DFT results

PET-OMat-S (machine-learned potential) run on ZnCu3Mg2 [P63/mmc], gold atom occupying a zinc lattice site (Au_{Zn}), on 1 of 6 sublattice sites finished: substitution energy = -0.17 eV
r2SCAN run on CdGeO3 [R-3c] finished: theoretical band-gap energy = 1.78 eV
r2SCAN run on Mn2GeO4 [Pbam], (010) surface, 9.3 Å film (remark: not the ground state) finished: EA = 3.66 eV
PBEsol+DMFT run on Ni2CoRu3 [Cm], (010) surface, 3.9 Å slab finished: theoretical band-gap energy = 0.00 eV
LDA run on SrScP [P4/nmm], Cl substituting for P, 1 in 8 (remark: doubtful: it includes the strain energy of another functional's geometry) finished: substitution energy = 0.22 eV
PET-MAD-S 1.6 (machine-learned potential) run on GaCdZnAgTe4 [Pm] finished: bulk modulus K = 42 GPa
PBEsol run on Ag2CrO2 [P-3m1], neutral Ag-on-Cr antisite, 35-atom cell finished: density of states N(E) averaged over approximately E_F ± 0.4 eV = 0.356 states/eV per atom, DOS spin polarization near E_F = 81.32 %, net magnetic moment of the simulation cell (spin only) = 13.8 μ_B, highest spin moment of any atom = 2.020 μ_B
SevenNet-l3i5+D3(BJ) (machine-learned potential) run on half-Heusler TiCoAs [F-43m] finished: longitudinal sound velocity v_l (polycrystalline) = 5.416 km/s, isotropic aggregate V_S = 2.708 km/s, Debye temperature Θ_D from the average sound velocity = 371.9 K
optB88-vdW run on Li2HfBr6 [P-31m], neutral Li vacancy, 27-atom cell finished: net magnetic moment of the simulation cell (spin only) = 0.917 μ_B, highest spin moment of any atom = 0.121 μ_B
r2SCAN run on Li3Cs2At5 [C2/m], manganese atom occupying a lithium lattice site (Mn_{Li}) (6-fold site), on 1 of 9 sublattice sites finished: net magnetic moment of the simulation cell (spin only) = 6 μ_B, highest spin moment of any atom = 5.388 μ_B
HSE06 run on Al3Ni2Ce [P6/mmm], strontium atom occupying a cerium lattice site (Sr_{Ce}), on 1 of 6 sublattice sites (remark: doubtful: it includes the strain energy of another functional's geometry) finished: substitution energy = 1.83 eV
r2SCAN run on Ta8Mo [I4/mmm] finished: density of states N(E) averaged over approximately E_F ± 0.2 eV = 1.156 states/eV per atom
LDA run on Ge6Si5C3 [Cm], N substituting for C (next to 4 Ge), 1 in 6 (remark: doubtful: it includes the strain energy of another functional's geometry) finished: substitution energy = -1.01 eV
HSE06+D3 run on AlIn3Br12 [C2] finished: In–neighbour distance averaged over the 6 closest atoms = 2.685 angstrom, Al–neighbour distance averaged over the 6 closest atoms = 2.511 angstrom
rVV10 run on Ni3Rh [Pm-3m], (111) surface, 8.2 Å slab finished: DOS spin polarization near E_F = -60.45 %, highest spin moment of any atom = 0.851 μ_B, E_MAE (easy axis > 0) = -0.045 meV per atom, MAE per unit area of the film (positive for easy axis) = -0.497 mJ/m², orbital magnetic moment μ_L of the most magnetic species = 0.064 μ_B
rVV10 run on CdI2 [R-3m], sheet, 2 layers finished: cleavage energy = 0.29 J/m^2
PET-OMat-S (machine-learned potential) run on SnSi3C [R3m] finished: bulk modulus K = 84 GPa
r2SCAN run on zinc-blende HgSe [F-43m], Sn substituting for Se, 6.25% Sn finished: cell length a = 6.208 angstrom, average bond length at the dopant site (4 nearest neighbors) = 2.711 angstrom, relative variation of the volume per atom = 1.186 %
r2SCAN-L run on 4H-NbSe2 [P-6m2] finished: density of states N(E) averaged over approximately E_F ± 0.4 eV = 0.749 states/eV per atom
HSE06 run on MgY5Sc4 [P4/mmm], (110) surface, 9.7 Å film finished: work function φ = 2.80 eV
TM run on rhombohedral NaN3 (remark: doubtful: it includes the strain energy of another functional's geometry) finished: formation energy from the elements = -0.09 eV per atom [experiment: formation enthalpy = 22 kJ/mol (298 K)]
r2SCAN run on MgCu2GeSe4 [I-42m], (100) surface, 14.3 Å film finished: surface energy γ = 0.81 J/m^2
PBEsol run on IrCo2 [P-6m2], (11-20) surface, 3.9 Å film (remark: not the ground state) finished: average nearest-neighbor distance = 2.360 angstrom, distance between the top and bottom atomic planes of the slab = 2.513 angstrom, shortest interatomic distance = 2.280 angstrom
HSE06 run on AgCd2GaSe4 [I-42m], (100) surface, 9.0 Å film finished: ionization potential (IP) = 6.39 eV